Simulation summary

ordered YSc<sub>0.5</sub>In<sub>0.5</sub>N<sub>2</sub> (space group C2/m), neutral V<sub>Sc</sub> (site 1 of 2), pure-element reservoirs, 32-atom supercell | LDA (remark: doubtful: it includes the strain energy of another functional's geometry) | formation enthalpy: 9.46 eV
SrPt4ZnSb (space group P-1), neutral Pt interstitial, 42-atom cell, from the pure elements | SOGGA (remark: doubtful: it includes the strain energy of another functional's geometry) | formation enthalpy: 2.06 eV
ordered GeS<sub>0.375</sub>Se<sub>0.5</sub>Te<sub>0.125</sub> (space group Cm), neutral V<sub>Ge</sub> (site 2 of 8), pure-element reservoirs, 48-atom supercell | r2SCAN (remark: doubtful: it includes the strain energy of another functional's geometry) | formation enthalpy: -0.15 eV
Sn<sub>2</sub>InAg<sub>5</sub>Au<sub>4</sub> (space group P3m1), neutral Sn<sub>In</sub>, pure-element reservoirs, 48-atom supercell | MS-PBEl (remark: doubtful: it includes the strain energy of another functional's geometry) | formation enthalpy: 0.12 eV